1. the gas-phase dissociative electron attachment e⁻ + GaBr3(thf) → GaBr3⁻ + THF, thf: tetrahydrofuran: r²SCAN-D4//ωB97X-D3(BJ) (remark: not checked against measurements) thermochemical threshold E_th(0 K) -1.00 eV
2. gas-phase dissociative ionization e⁻ + InMe2(OAc) → InMe(OAc) + CH3⁺ + 2 e⁻: r²SCAN-D4//ωB97X-D3(BJ) (remark: not checked against measurements) thermochemical threshold E_th(0 K) 12.64 eV
3. gas-phase dissociative electron attachment e⁻ + Ta(NEt)I3 → Ta(NEt)I2 + I⁻: ωB97M-V//ωB97X-D3(BJ) (remark: not checked against measurements) thermochemical threshold E_th(0 K) 0.40 eV
4. gas-phase ion-pair formation e⁻ + Ga(NEtMe)3 → Ga(NEtMe)2⁻ + NEtMe⁺ (rearranged) + e⁻: B2GP-PLYP-D3(BJ)//ωB97X-D3(BJ) (remark: not checked against measurements) thermochemical threshold E_th(0 K) 6.76 eV